First-principles data

Within HSE06 ΔSCF, a Si atom (bonded to 1 H at 1.51 Å, 1 O at 1.64 Å and 2 Si at 2.34 Å; bonded to the added H; 1.3 Å into the Si from the interface) at a regular Si-Si bond with added 2 H (charge 0; 1.3 Å into the Si from the interface) in a stack of SiO$_2$/Si(001) system with nitrogen incorporation (remark: atoms' shifts narrowly missed their lab check; one small model of the interface; the frozen core made Si's shifts 12% too large in test molecules) is found to have a Si 2p core-level shift relative to the mean binding energy inside defect-free Si of 1.24 eV.

A Si atom (bonded to 4 O at 1.61 to 1.64 Å; 4.6 Å into the amorphous SiO2 from the interface) in a stack of SiO2 on 3C-SiC(001) was studied in HSE06 ΔSCF (remark: atoms' shifts narrowly missed their lab check; one small model of the interface; the frozen core made Si's shifts 12% too large in test molecules; includes this model's interface dipole), where its core-level Si 2p binding-energy shift (relative to the mean line inside the 3C-SiC) equals 2.47 eV.

Within r2SCAN ΔSCF, interstitial Ni in diamond cubic Si [Fd-3m] (charge 0, atom: Si with 1 Ni at 2.29 Å and 4 Si at 2.34 to 2.42 Å, 2.3 Å from the defect) (remark: such values missed their lab check; one k-point can split like atoms by about 0.3 eV; the frozen core may make Si's shifts 10 to 20% too large) is found to have a Si 2p core-level shift (CLS) referenced to the ideal bulk crystal of 0.04 eV, a Si 2p BE shift due to initial-state effects, relative to the perfect lattice of 0.07 eV and a final-state term of the Si 2p CLS (referenced to the defect-free bulk) of -0.03 eV.

A Si atom (bonded to 1 O at 1.59 Å and 3 N at 1.67 to 1.93 Å; 0.0 Å from the defect's centre; 1.9 Å into the amorphous Si3N4 from the interface) at a Si dangling bond (backed by two N and one O) (charge +1; 1.9 Å into the amorphous Si3N4 from the interface) in a stack of SiO$_2$ over Si$_3$N$_4$ was studied in r2SCAN ΔSCF on HSE06 geometries (remark: atoms' shifts narrowly missed their lab check; one small model of the interface; the frozen core made Si's shifts 12% too large in test molecules), where its Si 2p core-level shift with respect to the mean binding energy in the interior of a-Si$_3$N$_4$ without the defect equals 1.47 eV.